With optB88-vdW//rev-vdW-DF2, we obtain for the reaction WH2Cp2(g) + 5 N2H4(g) → W(s) + 10 HCN(g) + 11 H2(g) (remark: this method missed its lab check, putting depositions too far uphill) a ΔE_rxn (electronic) of 9.41 eV, a reaction free energy at 200 °C with each gas at 1 bar of -3.66 eV, a reaction free energy at 300 °C with each gas at 1 bar of -5.78 eV and a reaction free energy at 400 °C with each gas at 1 bar of -7.93 eV.

With rev-vdW-DF2, we obtain for the reaction MoO2(acac)2(g) + 1/2 CH3OH(g) → Mo(s) + 13/2 CO(g) + 4 CH4(g) (acac: acetylacetonate) (remark: this method missed its lab check, putting depositions too far uphill) a ΔE_rxn (electronic) of 7.03 eV, a reaction free energy at 200 °C with each gas at 1 bar of -0.16 eV, a reaction free energy at 300 °C with each gas at 1 bar of -1.51 eV and a reaction free energy at 400 °C with each gas at 1 bar of -2.83 eV.

Calculations on the reaction Cu(hfac)(vtms)(g) + 3/2 (CH3)3CNH2(g) → Cu(s) + 1/2 Hhfac(g) + vtms(g) + 3/2 CH3C(CH2)CH3(g) + 3/2 HCN(g) + CO(g) + 3 HF(g) (Hhfac: hexafluoroacetylacetone (enol), hfac: hexafluoroacetylacetonate, vtms: vinyltrimethylsilane, SiC5H12) with optB88-vdW//rev-vdW-DF2 (remark: this method missed its lab check, putting depositions too far uphill) yield a ΔE_rxn (electronic) of 3.58 eV, a reaction free energy at 200 °C with each gas at 1 bar of -1.55 eV, a reaction free energy at 300 °C with each gas at 1 bar of -2.52 eV and a reaction free energy at 400 °C with each gas at 1 bar of -3.48 eV.